Computed values

With HSEsol, we obtain for Au2CoSn (F-43m) (remark: doubtful: it includes the strain energy of another functional's geometry) a ΔE relative to P4/mmm of -112.0 meV/atom. With SevenNet-l3i5 (machine-learned potential), we obtain for CaPbSn2O6 (Pmm2) a ΔE relative to P4/mmm of -25.39 meV/atom.